Simulation summary

Si(nPr)Cl3 adsorbed on α-cristobalite SiO2(101) with 4.9 single silanols per nm², coverage 0.61 per nm², intact | ωB97M-V//r²SCAN+rVV10 (remark: the same calculation in r2SCAN+rVV10 missed its lab check) | energy of adsorption, negative when adsorption is favorable -0.65 eV
SiH2 adsorbed on bare Si(100), with buckled dimers (p(2×2)), coverage 0.85 per nm², intact | RPBE-D3//r²SCAN+rVV10 (remark: the same calculation in r2SCAN+rVV10 missed its lab check) | energy of adsorption, negative when adsorption is favorable -3.19 eV
Br2 on fluorinated alpha-Al2O3(0001) with 15.3 bridge-bonded F per nm², coverage 0.73 per nm², intact | RPBE-D3//r²SCAN+rVV10 (remark: not checked against measurements) | energy of adsorption, negative when adsorption is favorable -0.22 eV
HBr/a-HfO2 with 6.7 surface OH groups per nm², coverage 0.84 per nm², intact | ωB97M-V//r²SCAN+rVV10 (remark: not checked against measurements; one small patch, and a learned potential made the glass; at best metastable, as a reacted form is lower in r2SCAN+rVV10) | energy of adsorption, negative when adsorption is favorable -0.48 eV
CO adsorbed on β-Si3N4(0001) carrying 6.0 F atoms and 6.0 NH groups per square nanometre, coverage 0.67 per nm², intact | r²SCAN+rVV10 (remark: not checked against measurements) | energy of adsorption, negative when adsorption is favorable -0.18 eV
adsorbed SiH2Cl2 on Mo(321) | rev-vdW-DF2 (remark: this method missed its lab check; some starts fell apart, so it may be short-lived) | E_ad (negative = bound) -0.83 eV | E_f [HCl(g)/SiH4(g)/H2(g) reference] -2.42 eV
NH3 adsorbed on the (0001) face of ruthenium with an existing adlayer of 1.3 EtCp/nm², 1.59 nm² cell | r²SCAN+rVV10//rev-vdW-DF2 (remark: the same calculation in rev-vdW-DF2 missed its lab check on clean surfaces) | E_ad (negative = bound) -1.10 eV
adsorption of AlCl3 on fluorinated anatase TiO2(101) bearing 5.2 terminal and 5.2 bridging F per nm², coverage 0.86 per nm², intact | RPBE-D3//r²SCAN+rVV10 (remark: not checked against measurements; counts from the monomer, though the vapour can be largely dimers) | energy of adsorption, negative when adsorption is favorable -0.77 eV
SiMe3(OEt) adsorbed on bare α-MoO3(010), coverage 0.77 per nm², intact | RPBE-D3//r²SCAN+rVV10 (remark: not checked against measurements; the gap nearly closes, so it's sensitive to the cell and method; at best metastable, as a reacted form is lower in r2SCAN+rVV10) | energy of adsorption, negative when adsorption is favorable -0.37 eV
adsorbed HF on Pt(111) | r²SCAN+rVV10//rev-vdW-DF2 (remark: the same calculation in rev-vdW-DF2 missed its lab check) | E_ad (negative = bound) -0.24 eV
CH3OH adsorbed on Ni(111) | RPBE//rev-vdW-DF2 (remark: the same calculation in rev-vdW-DF2 missed its lab check) | E_ad (negative = bound) 0.00 eV | E_f [CH4(g)/H2O(g)/H2(g) reference] 1.29 eV